First-principles data

CsKAuP (P21/m); optB88-vdW; formation energy -0.57 eV/atom
Ba3Sr3As2PBr3 (Cm), +3.6% biaxial strain in the (010) plane, other dimensions held; N12-SX; calculated band gap 2.16 eV